We ran transition-state theory on PBE0-D3(BJ) on the gas-phase reaction PtCp2 + H2O → PtCp(OH) + CpH (remark: not checked against measurements; the saddle lies below the separated products; the barrier from the reactants' complex may be much higher) and found that its log10 of the rate per molecule in s⁻¹ under 100 Pa of the co-reactant (200 °C) is -4.4, its log10 of the rate per molecule in s⁻¹ under 100 Pa of the co-reactant (300 °C) is -2.2 and its log10 of the rate per molecule in s⁻¹ under 100 Pa of the co-reactant (400 °C) is -1.4.